First-principles data

Compound	Symmetry	Method	Remark	Formation energy per atom [eV atom⁻¹]
Mg3La3NiPd2	P-62m	BLYP	doubtful: it includes the strain energy of another functional's geometry	-0.62